Calculated properties

Within r²SCAN, Ag2ZnIn [R3m] is found to have an a-axis lattice constant of 4.467 Å, a lattice constant c of 13.46 Å, a mass density of 8.485 g/cm^3 and an avg. NN distance rNN of 2.698 Å.

Within r²SCAN, Y2ZnIn [Fm-3m] (+1% biaxial strain in the (110) plane) (remark: without LO-TO splitting) is found to have a highest Γ-point phonon frequency of 153 cm⁻¹.